[hybrid DFT (HSE06)] interstitial O near the interface of amorphous Al2O3 on bixbyite In2O3(001), 2.7 Å into the amorphous Al2O3 from interface 2, bonded to 1 Al + 1 In + 1 O at charge +2, bonded to 3 Al at charge -2 (remark: one site in one model; the defect moves or rebonds away from this site; its depth differs with its charge): total spin magnetic moment (q = -2) = 0.00 μ_B, distance from the O atom to its nearest bonded neighbor, Al, in the -2 charge state = 1.759 Å, intrinsic atomic orbital (IAO) partial charge of O in charge state -2 = -0.90 e
[DFT (r2SCAN)] ferroelectric orthorhombic hafnium oxide, nitrogen–nitrogen defect pair (N_O–N_O), defect charge +1, O site with CN = 3, C1 point symmetry: d(N–N) at the defect = 1.379 Å, net μ_spin = 1 μ_B
[DFT (r2SCAN)] amorphous oxide of In and Ga in the atomic ratio 1:5, O atom (bonded to 3 Ga; 3.45 Å from the defect) at interstitial H (charge -1; as H on metal; nearest metals Ga at 1.5 Å, Ga at 2.7 Å, Ga at 2.8 Å, Ga at 2.9 Å and Ga at 3.1 Å) (remark: not checked against measurements; a learned potential made the glass; usually not the lowest form at this charge; without the cell's charged background, about 0.2 eV higher per unit of positive charge; with the core hole its sign may differ): O 1s BE shift (initial state only) vs. mean O BE of the defect-free film = 0.48 eV, initial-state contribution to the O 1s binding energy shift, referenced to the same atom with no defect present = -0.04 eV
[PBE0-D3(BJ)//ωB97X-D3(BJ)] gas-phase ion-pair formation e⁻ + SbMe2(NHtBu) → SbMe(NHtBu)⁺ + CH3⁻ + e⁻ (remark: not checked against measurements): E_th (thermochemical, 0 K) = 8.79 eV